First-principles data

Interstitial N next to interstitial N in wurtzite AlN (P63mc) (charge -1, spin 1/2, about C1 symmetry, nucleus: Al with 5 N at 1.90 to 2.00 Å, 1.91 Å from the atom with the most spin) was studied in DFT-HSE06 (remark: the isotropic part lacks core polarization), where its smallest-magnitude principal component of A(²⁷Al) equals 5.27 MHz, its principal ²⁷Al hyperfine coupling of second-largest magnitude equals 6.28 MHz and its principal ²⁷Al hyperfine coupling of largest magnitude equals 17.5 MHz.
Within RPBE ΔSCF on r2SCAN+rVV10 geometries, a surface Al atom (bonded to 9 Al, and to C of the adsorbate; 0.2 Å above the adsorbate-free surface's top heavy atom; one of 2 alike) beside intact adsorbed CF2 on clean Al(111) (surface concentration Γ = 0.91 nm⁻²) (remark: its lab check passed, but had no case like this; at best metastable, as a reacted form is lower) is found to have an E<sub>B</sub>(Al 2p3/2) (E<sub>F</sub> = 0, calibrated to one experimental line) of 72.61 eV and an E<sub>B</sub>(Al 2p3/2) − E<sub>B</sub>(substrate Al 2p3/2) of -0.03 eV.
Within r2SCAN+rVV10, the reaction Si-O + HBr → Si-Br + H-O of one molecule with one Si-O bond in BPSG oxide with atomic ratios B/Si = 3/14 and P/Si = 2/14 (simulation cell Si<sub>28</sub>B<sub>6</sub>P<sub>4</sub>O<sub>75</sub>) (one 1.6 Å bond screened for low product energy, nearest neighbours 4 O for the attacked Si and 1 B plus 1 Si for the leaving O, whose bond angle is 140°) (remark: this method missed its lab check on reaction energies; the glass is a bond-switching model) is found to have a ΔG<sub>r</sub> (T = 25 °C, p<sub>i</sub> = 1 bar for every gas) of 0.43 eV, a ΔG<sub>r</sub> (T = 400 °C, p<sub>i</sub> = 1 bar for every gas) of 1.02 eV and a ΔG<sub>r</sub> (T = 900 °C, p<sub>i</sub> = 1 bar for every gas) of 1.79 eV.
Within HSE06-D3(BJ)//r2SCAN+rVV10 with a ωB97M-V cluster correction, the etch step (*O)3Si(OH) + HF(g) + NH3(g) → (*O)3SiF + H2O(g) + NH3(g) (HF replacing OH, with NH3 as the proton's relay) on α-quartz SiO2(10-10) with 7.6 vicinal silanols per nm² (1.31 nm² cell) (remark: r2SCAN+rVV10 missed its lab check on barriers; a higher saddle may lie on the way; the saddle covers only a later part of the step) is found to have a transition-state energy relative to the separated reactants of -0.41 eV.
Within DFT-HSE06, substitutional Gd on the Al site in ordered Ga<sub>0.125</sub>Al<sub>0.875</sub>N (Cm, no. 8) (ordered alloy, Wyckoff position 2a, coordinated by 4 N at an average distance of 1.90 Å) is found to have a PL band width W(300 K) for electron capture by the +1 state of 0.56 eV.
Within HISS, a Si-on-Hf antisite defect in hafnon (hafnium orthosilicate) (total spin moment of 1 μB in the +1 charge state and 0 μB in the 0 charge state) (remark: the same atoms are lower as another defect; such values missed their lab check) is found to have a PL band width W(0 K) for electron capture by the +1 state of 0.64 eV.
Within DFT-PBEsol, Pd<sub>2</sub>Si (palladium silicide) (P-62m, no. 189) (structure type Fe<sub>2</sub>P, tensile axis ∥ [0001], other σ<sub>ij</sub> = 0) (remark: past the first instability in r2SCAN) is found to have a true tensile stress at 42.5% strain of 26.9 GPa, a true tensile stress at 45% strain of 26.9 GPa, a true tensile stress at 47.5% strain of 26.7 GPa and a true tensile stress at 50% strain of 26.3 GPa.
the reaction AlH3(N(CH3)3)* → AlH3* + N(CH3)3* on Al-terminated D023-ZrAl3(110) was studied in RPBE//rev-vdW-DF2 (remark: this method puts whole depositions too far uphill), where its ΔE<sub>r</sub> (each adsorbed species calculated separately) equals -0.22 eV.
Within r2SCAN on r2SCAN+rVV10 geometries, a Cl atom (bonded to Hf; one of 2 alike) of intact adsorbed HfCl4 on hydroxylated (0001)-oriented α-Al<sub>2</sub>O<sub>3</sub> slab with 5.1 singly coordinated and 5.1 bridging OH groups per nm² (surface concentration Γ = 0.73 nm⁻²) (remark: a bond of the surface opens) is found to have a ground-state q<sub>Bader</sub>(Cl) of -0.61 e, an atoms-in-molecules (AIM) charge on Cl with the core vacancy present and its charge counted of 0.09 e and an extra electrons in the adsorbate's Bader volumes with the core hole relative to the ground state (overestimate of charge transfer) of 0.14.
Substitutional Ag on the Hf site in baddeleyite-type hafnia (charge +2, spin 1/2, about C1 symmetry, nucleus: Ag with 6 O at 1.95 to 2.10 Å, part of the defect, 2.84 Å from the atom with the most spin) was studied in DFT-HSE06, where its N↑ − N↓ in the atom's Voronoi cell equals -0.002 electrons, its p-projected spin magnetization within the atom's PAW sphere equals -0.001 electrons and its integrated d spin density inside the atomic PAW sphere equals 0.002 electrons.
Within DFT-r2SCAN, a Ga atom (bonded to 4 O; 3.25 Å from the defect) at an O vacancy holding one H (charge +1; as H on metal; the missing O was bonded to 1 Ga and 3 Zn; nearest metals Zn at 1.7 Å, Zn at 2.3 Å, Zn at 2.5 Å, Zn at 2.6 Å and Ga at 3.3 Å) in amorphous gallium-zinc oxide (1:2 Ga:Zn) (remark: not checked against measurements; a learned potential made the glass; includes a lasting rearrangement of the glass; without the cell's charged background, about 0.2 eV higher per unit of positive charge; with the core hole its sign may differ) is found to have an initial-state Ga 1s core-level shift (CLS) from the mean Ga binding energy in the defect-free film of -0.05 eV and an initial-state Ga 1s core-level binding energy shift relative to the same atom in the defect-free structure of 0.12 eV.
Within r2SCAN+rVV10, Pca21 HfO<sub>2</sub> with S replacing 6.25% of the anions (polarization flipped uniformly in a stress-free Hf<sub>32</sub>O<sub>60</sub>S<sub>4</sub> cell, Pbcm route with oxygen moving to the other side of the cation planes) (remark: not checked against measurements) is found to have a polarization switching barrier of 91.4 meV per formula unit, an energy of the switched state relative to the initial state, with the dopant sites unchanged of -0.1 meV per formula unit and a spontaneous polarization P<sub>s</sub> (half the switched charge along c) of 54.9 μC/cm².
The band of the C-C stretch of CH bonded to two C and Ru (the lower in wavenumber of 2 such; one mode per cell) at the reacting site after the step RuCp2 → Ru(C5H5)* + C5H5* on clean Mo(110) (simulation cell of 1.1 nm²) was studied in DFT-PBEsol (remark: such values missed their lab check in r2SCAN+rVV10; the product may have lower forms), where its harmonic normal-mode frequency equals 1116 cm⁻¹.
Substitutional vanadium on the Si site paired with substitutional Sc on the Si site in 4H-silicon carbide (4H polytype, charge 0, on the Si site with 4 C at 1.88 to 1.89 Å and the Si site with 4 C at 1.89 to 1.90 Å, atom: Sc with 4 C at 2.10 to 2.15 Å, part of the defect) was studied in HSE06 ΔSCF on r2SCAN geometries (remark: such values missed their lab check, which had only other elements), where its Sc 2p core-level shift with respect to Sc_Si in the -1 charge state equals 0.67 eV.
Substitutional N on the O site in cubic scandia (total spin moment of 1 μB in the 0 charge state and 0 μB in the -1 charge state) was studied in DFT-HSE06, where its (0/−1) thermodynamic transition level above the valence band edge equals 2.19 eV and its (0/−1) thermodynamic transition level below the conduction band edge equals 3.51 eV.
Within optB88-vdW//rev-vdW-DF2, Al(N(CH3)2)3 adsorbed on Al/Ni-terminated NiAl(110) precovered with 3.0 CH2CHCH2 per nm² (A = 1.64 nm²) (remark: the same calculation in rev-vdW-DF2 missed its lab check on clean surfaces; the layer rearranges into a higher form than its reference, and a lower one may exist) is found to have an E<sub>ads</sub> (negative if bound) of -2.28 eV and a ΔE<sub>ads</sub> relative to the clean surface (positive = weaker adsorption) of 0.41 eV.